Task: estimate the rev-vdW-DF2 result for SiH(NMe2)3 adsorbed on bare W(110) (not dissociated, surface concentration 0.88E14 cm-2) (remark: the same calculation in r2SCAN+rVV10 missed its lab check; at best metastable, as a reacted form is lower in r2SCAN+rVV10).
Answer: adsorption energy (negative if bound) -1.93 eV

Task: estimate the DFT-HSE06 result for H interstitial near the amorphous Al2O3/amorphous In3GaZn2O8 interface (3.2 Å from interface 1 on the amorphous Al2O3 side, bonded to 1 O when charged +1 and to 2 Al + 1 Zn when charged -1, EF at the valence-band top of amorphous In3GaZn2O8, relative to molecular H2) (remark: one site in one model; its depth differs with its charge; not checked against measurements).
Answer: formation energy (charge -1) 4.81 eV

Q: What does DFT-r2SCAN give for Hf on Ga's site in zinc-blende GaAs in F-43m (net spin 0 μB at charge +1 and 1 μB at charge 0) (remark: one charge would lose its carrier to a band; such values missed their lab check)?
A: The relaxation energy (charge +1, from the geometry of charge 0) is 0.07 eV, the Huang Rhys factor (charge +1, from the geometry of charge 0) is 3.8, the effective phonon energy (charge +1, along the +1/0 configuration coordinate) is 16 meV, the relaxation energy (charge 0, from the geometry of charge +1) is 0.07 eV, the Huang Rhys factor (charge 0, from the geometry of charge +1) is 3.7 and the effective phonon energy (charge 0, along the +1/0 configuration coordinate) is 17 meV.

Task: estimate the DD-r²SCAN result for the point defect Ga_Mg in MgO (magnesium oxide) (most favourable atomic arrangement for each defect charge) (remark: not checked against measurements).
Answer: relaxation volume (charge -1, Fermi level at the valence band top) 14.6 Å³, relaxation volume (charge -1, Fermi level at the conduction band bottom) 4.2 Å³, slope of the formation energy with tensile biaxial strain in the (001) plane (charge -1, Fermi level at the valence band top) -231 meV/% and slope of the formation energy with tensile strain under uniaxial stress along [110] (charge -1, Fermi level at the valence band top) -108 meV/%